O at the Σ9 (114)[1-10] symmetric tilt grain boundary in bcc W, 1.17 solute atoms per nm² | DFT-r2SCAN (remark: this method missed its lab check) | segregation energy at the most stable site, relative to the most stable site in bulk W (negative = bound) -3.14 eV